Simulation summary

At the RPBE level, Sr(N3)2 (space group Fddd) shows an enthalpy of formation of -0.03 eV atom⁻¹. In the lab, Sr(N3)2 (Fddd) shows a formation enthalpy of 1.7 kcal/mol, or 0.0105 eV/atom. At the PET-MAD (a learned potential that was trained on r2SCAN), at its own relaxed structure and not DFT's level, orthorhombic lutetium monosilicide (space group Cmcm) shows an enthalpy of formation of -0.85 eV atom⁻¹.